Computed values

Q: What does r2SCAN give for Y₃In₂Ga₃O₁₂ garnet?
A: The EFG tensor eigenvalue V_zz for Y is -4.23 ×10²¹ V/m², the yttrium electric field gradient (EFG) asymmetry parameter is 0.57, the EFG tensor eigenvalue V_zz for In is -3.41 ×10²¹ V/m², the indium electric field gradient (EFG) asymmetry parameter is 0.00, the magnitude of e²qQ/h at the In site is 63.6 MHz and the highest-frequency In NQR line is 10.6 MHz.

Task: estimate the r2SCAN+rVV10 result for Cs₃LaU₂Se₉ (space group P3̄m1, #164).
Answer: EFG tensor eigenvalue V_zz for La -1.70 ×10²¹ V/m², lanthanum electric field gradient (EFG) asymmetry parameter 0.00, magnitude of e²qQ/h at the La site 8.47 MHz and highest-frequency La NQR line 1.81 MHz

Task: estimate the r2SCAN result for Tl(BF₄)F (space group P1̄, #2).
Answer: EFG tensor eigenvalue V_zz for B -0.73 ×10²¹ V/m², boron electric field gradient (EFG) asymmetry parameter 0.86, magnitude of e²qQ/h at the B site 0.716 MHz and highest-frequency B NQR line 0.400 MHz

Task: estimate the r2SCAN result for CsRbBiF₆ (space group P3̄1c, #163).
Answer: EFG tensor eigenvalue V_zz for Cs 5.43 ×10²¹ V/m², cesium electric field gradient (EFG) asymmetry parameter 0.00, magnitude of e²qQ/h at the Cs site 0.451 MHz, highest-frequency Cs NQR line 0.097 MHz, EFG tensor eigenvalue V_zz for Rb 4.22 ×10²¹ V/m² and rubidium electric field gradient (EFG) asymmetry parameter 0.00

Q: What does r2SCAN give for Ta2CAs (space group P63/mmc)?
A: The EFG tensor eigenvalue V_zz for Ta is 2.23 ×10²¹ V/m², the tantalum electric field gradient (EFG) asymmetry parameter is 0.00, the magnitude of e²qQ/h at the Ta site is 171 MHz, the highest-frequency Ta NQR line is 36.6 MHz, the EFG tensor eigenvalue V_zz for C is 0.13 ×10²¹ V/m² and the carbon electric field gradient (EFG) asymmetry parameter is 0.00.

Task: estimate the r2SCAN+rVV10 result for Rb₂KInSb₂ (space group Ibam, #72).
Answer: EFG tensor eigenvalue V_zz for Rb -4.22 ×10²¹ V/m², rubidium electric field gradient (EFG) asymmetry parameter 0.38, magnitude of e²qQ/h at the Rb site 13.6 MHz, highest-frequency Rb NQR line 6.98 MHz, EFG tensor eigenvalue V_zz for K 2.01 ×10²¹ V/m² and potassium electric field gradient (EFG) asymmetry parameter 0.91

Q: What does r2SCAN+rVV10 give for In₂(C₂O₄)(SeO₃)₂·4H₂O (space group P1̄, #2)?
A: The EFG tensor eigenvalue V_zz for In is -5.12 ×10²¹ V/m², the indium electric field gradient (EFG) asymmetry parameter is 0.59, the magnitude of e²qQ/h at the In site is 95.5 MHz, the highest-frequency In NQR line is 15.5 MHz, the EFG tensor eigenvalue V_zz for C is 3.85 ×10²¹ V/m² and the carbon electric field gradient (EFG) asymmetry parameter is 0.31.

Q: What does r2SCAN give for Ca₆Pd₃Cu (space group P2₁/m, #11)?
A: The EFG tensor eigenvalue V_zz for Cu is -3.27 ×10²¹ V/m², the copper electric field gradient (EFG) asymmetry parameter is 0.69, the magnitude of e²qQ/h at the Cu site is 17.4 MHz and the highest-frequency Cu NQR line is 9.34 MHz.

Task: estimate the r2SCAN result for AgBiSn₂S₄ (space group P2/m, #10).
Answer: EFG tensor eigenvalue V_zz for Ag 0.51 ×10²¹ V/m², silver electric field gradient (EFG) asymmetry parameter 0.89, EFG tensor eigenvalue V_zz for Bi -10.8 ×10²¹ V/m², bismuth electric field gradient (EFG) asymmetry parameter 0.21, magnitude of e²qQ/h at the Bi site 111 MHz and highest-frequency Bi NQR line 18.4 MHz

Task: estimate the r2SCAN+rVV10 result for C₁₄H₁₄O₂Se (space group P1̄, #2).
Answer: EFG tensor eigenvalue V_zz for Se -39.8 ×10²¹ V/m² and selenium electric field gradient (EFG) asymmetry parameter 0.77

Q: What does r2SCAN give for Tl₂Cr₃S₆ (space group C2/m, #12)?
A: The EFG tensor eigenvalue V_zz for Tl is -12.5 ×10²¹ V/m² and the thallium electric field gradient (EFG) asymmetry parameter is 0.15.

Task: estimate the r2SCAN result for Mn₂FeGeN (space group P4/mmm, #123).
Answer: EFG tensor eigenvalue V_zz for Mn -7.27 ×10²¹ V/m², manganese electric field gradient (EFG) asymmetry parameter 0.45, magnitude of e²qQ/h at the Mn site 58.0 MHz, highest-frequency Mn NQR line 16.8 MHz, EFG tensor eigenvalue V_zz for Fe 5.86 ×10²¹ V/m² and iron electric field gradient (EFG) asymmetry parameter 0.50